Computed values

Be on C's site next to interstitial C in C in Fd-3m (charge -1, spin 1/2, about C1 symmetry, nucleus: C with 2 C at 1.25 to 1.34 Å and 1 Be at 1.59 Å, part of the defect and with the most spin) was studied in r²SCAN on HSE06 geometries (remark: this charge is never the stable one; in a test radical the isotropic part was over 25% off the all-electron value), where its ¹³C Fermi contact term a equals 189 MHz and its b(¹³C) (where A∥ = a + 2b) equals 74.3 MHz.

Within DD-PBE0 on HSE06 geometries, P on C's site next to interstitial O in 4H-SiC in P63mc (4H polytype, charge 0, spin 1/2, on the quasi-cubic site of C, about C1 symmetry, nucleus: C with 4 Si at 1.86 to 1.90 Å, 5.4 Å from the atom with the most spin) (remark: this charge is never the stable one; probably depends on the cell's size; sensitive to the k-mesh; rough, as it's sensitive to the k-mesh) is found to have a ¹³C Fermi contact term a of 40.5 MHz and a b(¹³C) (where A∥ = a + 2b) of 0.81 MHz.